## Y3Ni2CuAl3, (10-10) film, about 12 Å thick (on the ordered crystal's own axes)
PBEsol results
lattice constant a: 3.923 Å
lattice constant b: 6.880 Å
mean distance to the nearest neighbour: 2.634 Å
height between the outermost atoms: 10.71 Å

## Pt₃BSi₈P₆ (P1, no. 1), far pair
r²SCAN results
lattice constant a: 8.346 Å
lattice constant b: 9.074 Å
lattice constant c: 9.507 Å
shortest distance between the two B atoms: 4.311 Å

## Ga₄Al₃Sb₇ (P1, no. 1), Zn incorporated on the Al sublattice (Zn_Al) (site 1 of 2), 1 in 6
r²SCAN results
lattice constant a: 6.128 Å
lattice constant b: 7.518 Å
lattice constant c: 9.733 Å
mean distance from the doped site to its 4 nearest neighbours: 2.626 Å
change in volume per atom: -0.546 %

## Ag₆SiSO₈ (I4₁/amd, no. 141), Cu incorporated on the Ag sublattice (Cu_Ag) (5-fold site), 1 in 12
r²SCAN results
lattice constant a: 6.906 Å
lattice constant c: 17.85 Å
mean distance from the doped site to its 2 nearest neighbours: 1.880 Å
change in volume per atom: -1.900 %